Computed values

HSE06+D3 gives a freestanding sheet of BiI2O2Y (P4mm, #99) (1 layer) an energy of cleavage of 0.19 J/m^2.
HSE06 gives the (11-20) surface of Y3AuZn2 (P-3m1) (10.0 Å film) a calculated band gap of 0.00 eV.